1. gaseous V(NMe2), name: (dimethylamido)vanadium: ωB97X-D3(BJ) V–N distance 1.867 Å
2. gaseous V(NtBu)(OtBu)3: PBE0-D3(BJ) central-atom-to-ligand V-N distance 1.623 Å, central-atom-to-ligand V-O distance 1.761 Å, IAO atomic charge at the V center 1.38 e, Bader charge of the central V atom 2.20 e